DFT results

Formula & Space group & Case & Method & Remark & Density of states within about 0.2 eV of the Fermi level [states/eV per atom] \\
\hline
Hf$_2$S & P6$_3$/mmc, hexagonal & -2.4% [1$\bar{1}$00] uniaxial strain, lateral dimensions fixed & GGA-PBEsol & doubtful & 0.474 \\